Simulation summary

[r²SCAN] B2GaLiO5 (space group #33): magnetization M = 0.00 μB per atom
[r²SCAN] Ni4Pt3TiV2 (space group #8): magnetization M = 0.00 μB per atom
[r2SCAN+rVV10] FeSb2O4 (space group P42/mbc): magnetization M = 0.00 μB per atom
[GGA-PBE] Ce2Os3Ir (space group P63/mmc): magnetization M = 0.00 μB per atom
[r²SCAN] tin(II) chloride fluoride (space group #62): magnetization M = 0.00 μB per atom
[r²SCAN] Li2SrMgP2 (space group P2/m): magnetization M = 0.00 μB per atom
[r²SCAN] O6ScTi3 (space group #146) (remark: the magnetic order is undecided): magnetization M = 0.30 μB per atom
[GGA-PBE] TmBO3 (space group R-3c) (remark: 4f moments left out): magnetization M = 0.00 μB per atom
[r2SCAN+D4] CuO5Si2 (space group #36) (remark: the magnetic order is undecided): magnetization M = 0.00 μB per atom
[r²SCAN] Co3Cu3O8 (space group #44): magnetization M = 0.00 μB per atom
[r²SCAN] As2Au3Cs2Rb (space group #166): magnetization M = 0.00 μB per atom
[PBE0] β-F6Na2Th: magnetization M = 0.00 μB per atom